* orthorhombic Ca5Al2Bi6 (Pbam), (100) facet, Bi termination above Ca (out of CaBi2), Al, Ca, Bi, Ca, Bi, 2 Bi (out of CaBi2) and Ca: r2SCAN+rVV10 mean of the two principal surface stresses (tension positive) 0.4 N/m
* orthorhombic MoPt2 (Immm), (110) facet, MoPt2 termination above MoPt2: r²SCAN perpendicular relaxation of the outermost molybdenum atoms away from the slab's central plane -0.11 Å, perpendicular relaxation of the outermost platinum atoms away from the slab's central plane 0.00 Å
* monoclinic Ca2InRhO6 (P2_1/c), (001) facet, O termination above Ca2O, from the bulk band edges: HSE conduction band minimum below the vacuum level 3.7 eV
* tetragonal MgHfRhIn (P4mm), (100) facet, a half layer of RhIn termination above MgHf: r²SCAN surface energy σ 1.6 J/m2
* monoclinic HfO2 (P2_1/c), point defect La_Hf: r²SCAN (0/-1) acceptor level above the valence band 0.15 eV
* clinopyroxene MgGeO3, point defect F_O, site (0.12, 0.26, 0.12), multiplicity 8, Wyckoff letter f: r2SCAN with HSE06 band edges unpaired-spin count for q = +1 0.00, unpaired-spin count for q = 0 1, unpaired-spin count for q = -1 0.00
* rhombohedral Bi2Te3 (R-3m): r2SCAN+rVV10 single-layer electron affinity 4.33 eV, out-of-plane distance between a layer's outermost nuclei 7.55 Å, layer strain upon isolation from the bulk -0.5 %, basal spacing of the crystal 10.49 Å, d_min (interlayer, atom to atom) 3.92 Å
* tetragonal Sr3BN3 (P4/mmm), point defect Co_Sr, Wyckoff site 1a, x = 0, y = 0, z = 0: r2SCAN with HSE06 band edges (+3/0) transition level above the valence band 0.08 eV, (+3/0) transition level below the conduction band 1.25 eV, (0/-1) acceptor level above the valence band 1.13 eV, (0/-1) acceptor level below the conduction band 0.19 eV
* tetragonal YCoIn5 (P4/mmm), (100) facet, YCoIn2 termination above 3 In and, on the other side, 3 In termination above YCoIn2: r²SCAN mean surface energy γ 0.97 J/m2, tensile surface stress averaged over both faces and all in-plane directions 1.8 N/m
* hexagonal SmAgSi (P-62m), (10-10) facet, a half layer of Ag termination above SmAgSi: r²SCAN electron work function 3.5 eV
* orthorhombic Sc2Nb3Ge4 (Pnma), (001) facet, Nb termination above 2 Ge: r²SCAN surface energy σ 1.9 J/m2
* YZnAsO (P4/nmm), Y on Zn's site, in the growth that favours it most: r2SCAN with HSE06 band edges defect formation energy ΔHD,q (q = +1, EF = EV) 1.71 eV, defect formation energy ΔHD,q (q = 0, EF = EV) 3.04 eV, defect formation energy ΔHD,q (q = -1, EF = EV) 4.07 eV, defect formation energy ΔHD,q (q = -2, EF = EV) 5.67 eV, defect formation energy ΔHD,q (q = -3, EF = EV) 7.33 eV
* cubic perovskite CsCdF3, (210) facet, a half layer of CsF termination above CdF2: r²SCAN surface energy σ 0.6 J/m2
* orthorhombic Rb2PbO3 (Pnma), self-trapped electron: r²SCAN (remark: no self-trapped carrier was found) trapping energy 0.00 eV
* Ag2CdSiTe4 (I-42m), F on Te's site, in the growth that favours it most: r2SCAN+rVV10 with HSE06 band edges (remark: further charges may be stable) defect formation energy E^f for a mid-gap Fermi level 1.78 eV
* orthorhombic MnFeGe (Pmmn), (001) facet, Mn termination above Ge: r²SCAN electron work function 3.9 eV
* CaSe2O5 (Pbca), Li on Ca's site: r2SCAN with HSE06 band edges unpaired-spin count for q = +2 1, unpaired-spin count for q = +1 0.00, unpaired-spin count for q = 0 1, unpaired-spin count for q = -1 0.00
* rhombohedral Ba2Ta15O32 (R-3), point defect v_O^0, Wyckoff position 6c at (0, 0, 0.24), O-rich limit: r²SCAN formation enthalpy 6.0 eV
* orthorhombic ScNiGa2 (Cmcm), (021) facet, Sc termination above Ga: r²SCAN mean of the two principal surface stresses (tension positive) 1.8 N/m
* orthorhombic Co2Ge (Pnma), dilute As solute: r²SCAN (remark: it replaces Ge) ΔH_sol at saturation 0.28 eV, volume difference relative to the pure host 0.2 Å³ per solute atom
* rhombohedral GaAl3O6 (R-3), point defect v_Ga: HSE (-2/-3) triple acceptor level above the valence band 2.27 eV, (-2/-3) triple acceptor level below the conduction band 4.61 eV
* orthorhombic MgNb2O6 (Pbcn), (100) facet, a half layer of Mg termination above O: r²SCAN perpendicular relaxation of the outermost magnesium atoms away from the slab's central plane -0.56 Å
* hexagonal RbMgF3, point defect Sc_Mg, Wyckoff site 2a, x = 0, y = 0, z = 0: r2SCAN with HSE06 band edges (remark: further charges may be stable) (+1/0) donor level above the valence band 7.47 eV, (+1/0) donor level below the conduction band 1.83 eV
* monoclinic Pd9Te4 (P2_1/c), (010) facet, 2 Pd termination above Pd: r²SCAN electron work function 4.7 eV